Simulation summary

formula  case  theory  remark  result
defect complex of an oxygen vacancy and an added nitrogen atom near the a-Al₂O₃/a-InGaZnO₄ heterointerface  in the amorphous Al₂O₃, 2.0 Å away from interface 2  HSE06 hybrid DFT  one site in one model; not checked against measurements  nitrogen binding energy (positive when bound, relative to the free atom) for a charge-conserving reaction at q = 0 5.51 eV
defect complex of an oxygen vacancy and an added nitrogen atom near the a-Al₂O₃/a-InGa₃Zn₂O₈ heterointerface  in the amorphous Al₂O₃, 5.2 Å away from interface 1  HSE06 hybrid DFT  one site in one model; not checked against measurements  nitrogen binding energy (positive when bound, relative to the free atom) for a charge-conserving reaction at q = +1 4.30 eV; nitrogen binding energy (positive when bound, relative to the free atom) for a charge-conserving reaction at q = 0 6.13 eV
oxygen-vacancy–nitrogen complex near the amorphous SiO₂/amorphous InGaZnO₄ interface (model no. 2)  in the amorphous InGaZnO₄, 1.2 Å away from interface 1  HSE06 hybrid DFT  one site in one model; not checked against measurements  nitrogen binding energy (positive when bound, relative to the free atom) for a charge-conserving reaction at q = +1 4.18 eV; nitrogen binding energy (positive when bound, relative to the free atom) for a charge-conserving reaction at q = 0 4.26 eV
defect complex of an oxygen vacancy and an added nitrogen atom near the a-Al₂O₃/a-In₃GaZn₂O₈ heterointerface  in the amorphous In₃GaZn₂O₈, 0.4 Å away from interface 1  HISS  one site in one model; a lower structure may be missing; the passivant doesn't stay bonded at the defect; not checked against measurements  nitrogen binding energy (positive when bound, relative to the free atom) for a charge-conserving reaction at q = +2 -0.39 eV; nitrogen binding energy (positive when bound, relative to the free atom) for EF at the top of the valence band of amorphous In₃GaZn₂O₈ -0.39 eV
defect complex of an oxygen vacancy and an added nitrogen atom near the a-HfO₂/a-InGa₃Zn₂O₈ heterointerface  in the amorphous InGa₃Zn₂O₈, 0.7 Å away from interface 1  HISS  one site in one model; includes a wider rearrangement of the stack; not checked against measurements  nitrogen binding energy (positive when bound, relative to the free atom) for a charge-conserving reaction at q = +1 4.13 eV
defect complex of an oxygen vacancy and an added nitrogen atom near the a-Al₂O₃/a-InGaZn₄O₇ heterointerface  in the amorphous Al₂O₃, 0.7 Å away from interface 1  HISS  one site in one model; includes a wider rearrangement of the stack; a lower structure may be missing; not checked against measurements  nitrogen binding energy (positive when bound, relative to the free atom) for EF at the top of the valence band of amorphous InGaZn₄O₇ -1.22 eV; dissociation energy for release of a free N atom, EF at midgap of a-InGaZn₄O₇ 1.47 eV; energy gain on capture of a free N atom (positive if bound), Fermi level at the a-InGaZn₄O₇ conduction band minimum 5.35 eV
defect complex of an oxygen vacancy and an added nitrogen atom near the a-HfO₂/a-InGaZn₄O₇ heterointerface  in the amorphous InGaZn₄O₇, 1.8 Å away from interface 1  r2SCAN meta-GGA  one site in one model; a lower structure may be missing; includes a wider rearrangement of the stack; not checked against measurements  nitrogen binding energy (positive when bound, relative to the free atom) for a charge-conserving reaction at q = +2 2.00 eV; nitrogen binding energy (positive when bound, relative to the free atom) for EF at the top of the valence band of amorphous InGaZn₄O₇ 4.11 eV; dissociation energy for release of a free N atom, EF at midgap of a-InGaZn₄O₇ 2.79 eV